Calculations on the reaction Ru(EtCp)2* → Ru(EtCp)* + (EtCp)* on Ru(0001) with rev-vdW-DF2 (remark: this method puts whole depositions too far uphill) yield a reaction energy at infinite separation of the adsorbed species of -2.26 eV. Calculations on an In atom (bonded to 5 O; 3.92 Å from the defect) at interstitial H (charge -1; as H on metal; nearest metals Zn at 1.6 Å, Zn at 1.7 Å, In at 3.2 Å, In at 3.2 Å and Ga at 3.3 Å) in amorphous-phase InGaZnO₄ with HSE06 on r2SCAN geometries (remark: such values missed their lab check, which had only other elements; a learned potential made the glass; usually not the lowest form at this charge) yield a quadrupole coupling constant C_Q of ¹¹⁵In of -264 MHz.